First-principles data

Crystal  Symmetry  Functional  Formation energy [eV/atom]
Li<sub>3</sub>CePa<sub>2</sub>Se<sub>6</sub>  No. 12  r2SCAN  -1.62
NaLiRuF<sub>6</sub>  No. 15  r2SCAN  -2.54
Bi<sub>2</sub>CmO<sub>4</sub>I  No. 123  r2SCAN  -1.99
Zr<sub>4</sub>Ta<sub>2</sub>Ge<sub>3</sub>C<sub>3</sub>  No. 15  r2SCAN  -0.81
Fe2Rh3Cu  P4/mmm  r2SCAN  -0.18
LiHg2GaS4  I-42m  r2SCAN  -0.70
CoMnFe(PO<sub>4</sub>)<sub>3</sub>  No. 6  r2SCAN+U  -2.14
Ta<sub>2</sub>MnCo<sub>3</sub>  No. 166  r2SCAN  -0.12
PtInGe  P4/nmm  r2SCAN  -0.45
YCuZnAl2  I4mm  r2SCAN  -0.48
Rb<sub>4</sub>U<sub>3</sub>Si<sub>4</sub>O<sub>17</sub>  No. 12  r2SCAN+U  -3.12
CsRb<sub>2</sub>MgCl<sub>5</sub>  No. 71  r2SCAN+rVV10  -2.31
Au<sub>4</sub>Si  No. 229  r2SCAN  0.00
Pd<sub>5</sub>Au<sub>6</sub>In  No. 65  r2SCAN  -0.20
Ba<sub>11</sub>Nb<sub>6</sub>S<sub>28</sub>  No. 1  r2SCAN+rVV10  -1.78
Rb<sub>3</sub>AsS<sub>3</sub>  No. 198  r2SCAN+rVV10  -1.12